Computed values

With rMS-RPBEl, we obtain for CdSe3SnZn (P3m1) an E_form of -0.3 eV/atom.

With PET-OMat-S (machine-learned potential), we obtain for Al6CuIr (P-6m2) a cell volume per atom of 16 Å3/atom.

Calculations on Cu2ZnBr2I2 (P1) with DFT-PBEsol yield a transverse elastic wave velocity in the polycrystal of 1.518 km/s and a Debye temperature (elastic) of 167.7 K.

With PBE0, we obtain for Hg2Mg2SSe3 (R3m) a calculated E_g (direct) of 1.523 eV.